Within r2SCAN, the zinc interstitial (Zn_i) in Al7BN8 (No. 8) (alloy with an ordered atomic arrangement) (remark: this charge state isn't settled) is found to have a shortest Zn–B separation, defect charge -1 of 1.91 Å and a shortest Zn–B separation, defect charge -2 of 1.89 Å.